Q: What does HISS give for O vacancy in the vicinity of the a-SiO$_2$/a-HfO$_2$ interface (within a-HfO$_2$, 5.5 Å beyond interface 1, first shell of 3 Hf) (remark: one site in one model; a lower structure may be missing; the same calculation in HSE06 missed its lab check)?
A: The transition level above valence band of amorphous HfO2 (+2/+1) is 4.26 eV.

Q: What does TASK give for near-interfacial H_i defect in an a-HfO$_2$/a-Al$_2$O$_3$ stack (host a-Al$_2$O$_3$, depth from interface 2: 0.3 Å, bonded neighbors: 1 O at q = +1, 2 Hf at q = -1) (remark: one site in one model; not converged with the cell's size; its depth differs with its charge; the same calculation in HSE06 missed its lab check)?
A: The transition level above valence band of amorphous HfO2 (+1/-1) is 2.84 eV.